Calculations on the removal of one surface atom as Ag(g) on initially bare Ag(111), after adsorbing 6.9 I per nm² (0.86 nm² cell) with rev-vdW-DF2//r2SCAN+rVV10 (remark: not checked against measurements; a rebuilt layer, which a real surface needn't reach; an upper bound) yield a removal energy (at the easiest site found, with any ligands taken from the surface) of 2.92 eV.
Calculations on Co-doped antipolar orthorhombic Pbca Hf0.5Zr0.5O2 with 6.25% Co on the cation sites and 3.12% charge-compensating O vacancies on the O sites (zero pressure, one Hf15Zr15Co2O62 SQS) with r2SCAN+rVV10 yield an effective coordination number of O of 3.4 and a mean bond length of O of 2.132 Å.
Calculations on the band of the N-Si stretch of SiH3 bonded to N (mixed with the Si-N stretch of NH bonded to two Si; one mode per cell) at the reacting site after the step N-H* + SiH3(NiPr2) → N-SiH3* + HNiPr2 on β-Si3N4(0001) with 6.0 NH2 and 6.0 NH per nm² (1.5 nm² cell) with r2SCAN+rVV10 (remark: the product may have lower forms) yield a mean length of the stretching bonds of 1.706 Å, a Cartesian force constant between the bond's two atoms (along the bond) of 23.1 eV/Å² and a share of the named motion in the band of 41 %.
Calculations on chd adsorbed on Al-terminated Al3Ti(110) (chd: 1,3-cyclohexadiene) with r2SCAN+rVV10//rev-vdW-DF2 (remark: the same calculation in rev-vdW-DF2 missed its lab check) yield an adsorption energy (negative if bound) of -0.78 eV and a formation energy (against CH4(g) and H2(g)) of 6.62 eV.